Calculated properties

Compound, System, Method, Remark, Result
Si(001)-2×1 surface without adsorbates, "band of the twist of SiH2 bonded to C and Ge (mixed with the rock of CH3 bonded to Si; one mode per cell) at the reacting site after the step SiH3CH3(g) → SiH2CH3* + H* (at the two atoms of one dimer (bare Si and bare Ge)), in-plane cell area of 2.4 nm²", rev-vdW-DF2, the product may have lower forms, vibrational frequency in the harmonic approximation 581 cm-1
α-cristobalite SiO2(101) with 4.9 Si-CH3 per nm², "band of the antisymmetric deformation of CH3 bonded to Si (16 modes per cell), in-plane cell area of 1.6 nm²", rev-vdW-DF2, such values missed their lab check in r2SCAN+rVV10, ω_harm (intensity-weighted mean) 1393 cm-1
β-Si3N4(0001) with 6.0 NH2 and 6.0 NH per nm², "band of the rock of NH2 bonded to Si (4 modes per cell) at the reacting site before the step N-H* + SiMe3(NMe2) → N-SiMe2(NMe2)* + CH4, 1.5 nm² cell", rev-vdW-DF2, such values missed their lab check in r2SCAN+rVV10, ω_harm (intensity-weighted mean) 860 cm-1
m-hafnia, "Cu–Si defect pair (Cu_i–Si_Hf), charge +3, C1 symmetry, local vibrational mode: the only one, mainly a stretch of O-Si", PBEsol at r²SCAN's lattice, "its lab check passed, but had no case like this; may lie within the host's longitudinal optical band", vibrational frequency in the harmonic approximation 830 cm-1
"hydroxylated α-Al2O3(0001), with 15.3 bridging OH per nm²", "band of the bend of OH bonded to two Al (the highest in wavenumber of 3 such; 8 modes per cell) at the reacting site before the step O-H* + MoOCl4 → O-MoOCl3* + HCl, 1.4 nm² cell", r²SCAN+rVV10, "such values missed their lab check in r2SCAN+rVV10; less sure, as it couples to atoms that were held", ω_harm (intensity-weighted mean) 917 cm-1; harmonic band position after H → D exchange 692 cm-1
baddeleyite (zirconium dioxide), "O–H defect pair (O_i–H_i), charge -1, C1 symmetry, local vibrational mode: the 3rd highest of 3, a bend or wag of H across its bond to O", PBEsol at r²SCAN's lattice, may lie within the host's longitudinal optical band, vibrational frequency in the harmonic approximation 825 cm-1